(11-20)-oriented K4ZnSb2 surface (space group R-3m, #166), 14.8 Å slab by PBEsol => electron affinity χ 2.51 eV